Simulation summary

Task: estimate the r2SCAN with semicore states result for an O atom (bonded to 1 In, 1 Ga and 1 Zn at 1.84 to 2.10 Å) in amorphous In-Ga-Zn oxide (In:Ga:Zn = 4:2:3) (defect-free, quenched sample 4) (remark: such values missed their lab check; a learned potential made the glass).
Answer: ¹⁷O QCC (C_Q) 4.54 MHz

Q: What does rev-vdW-DF2//r2SCAN+rVV10 give for the reaction Si3H8(g) + H* → SiH3* + Si2H6(g) (exchange with a surface group; the molecule's Si atom gives one of its own H atoms to the leaving group, and takes the surface's) at a surface Si atom on H-terminated Si(001)-(2×1) with a subsurface C neighbour (one atom, just below the reaction site) (periodic surface cell, 2.36 nm²) (remark: not checked against measurements)?
A: The pre-reaction adsorption energy, negative when bound is -0.44 eV, the reaction energy with both reactants and products at infinite separation is -0.21 eV, the E(adsorbed products) − E(separated reactants), before desorption is -0.41 eV and the energy required to desorb the gaseous product is 0.20 eV.

Task: estimate the harmonic transition-state theory on rev-vdW-DF2 result for the dissociation of adsorbed Mo(NH₂)F₆ into adsorbed Mo(NH)F₆ and H on Mo/N-terminated β-Mo₂N(001) (remark: this method missed its lab check on barriers).
Answer: log10(k1/s⁻¹), forward step, T = 200 °C 1.9, log10(k1/s⁻¹), forward step, T = 300 °C 3.9, log10(k1/s⁻¹), forward step, T = 400 °C 5.3 and log10 kb (s⁻¹ per site, unit coverages) at 300 °C 4.7

Task: estimate the r2SCAN-D4/SMD//B3LYP-D4 with no outer waters result for the aqueous conversion of [Ag(C2H8N2)(H2O)2]⁺ (roughly tetrahedral, singlet, ligand bound by 2 amine N) to [Ag(C2H8N2)(H2O)]⁺ (linear, singlet, ligand bound by 1 amine N) (balanced by liquid water; ligand, in any protonation state: ethylenediamine) (remark: not checked against measurements).
Answer: standard Gibbs energy difference (products − reactants) at 25 °C 5.6 kJ mol⁻¹

Task: estimate the B2GP-PLYP-D3(BJ)//ωB97X-D3(BJ) result for the gas-phase bond fission of TaH₂Cl yielding TaHCl + H (remark: not checked against measurements; a ground state's spin is unsure).
Answer: BDE at 0 K 3.19 eV

Task: estimate the HSE06-D3(BJ)//r2SCAN+rVV10 with a CCSD(T) cluster correction result for the etch step (*Ge)2(*GeH)GeH + HF(g) + H2O(g) → (*Ge)2(*GeH)GeF + H2(g) + H2O(g) (HF replacing H, with H2O as the proton's relay) on H-terminated Ge(100)-(2×1) (one H per dimer atom) (supercell cross-section 1.28 nm²) (remark: not checked against measurements).
Answer: total adsorption energy of the two co-adsorbed reactants (negative for exothermic adsorption) -0.65 eV, E_rxn (non-interacting products minus non-interacting reactants) -0.22 eV, reaction energy ΔEr (free reactants to adsorbed products, desorption excluded) -0.68 eV and E(both gaseous products desorbed) − E(both adsorbed) 0.46 eV

Q: What does r2SCAN give for the (021) twin interface in MnP-type NiSi?
A: The min. Ni-Ni interatomic distance, d_min is 2.51 angstrom, the min. Ni-Si interatomic distance, d_min is 2.21 angstrom and the min. Si-Si interatomic distance, d_min is 2.45 angstrom.

Q: What does RPBE ΔSCF on r2SCAN+rVV10 geometries give for a Si atom (bonded to N and 3 C) of intact adsorbed SiMe3(NMe2) on clean Cu(111) (coverage 1.14 × 10¹⁴ cm⁻²) (remark: its lab check passed, but had no case like this; the hole is probably overscreened in this small cell)?
A: The silicon 2p3/2 electron binding energy below the Fermi level after calibration against a single experimental peak is 101.06 eV.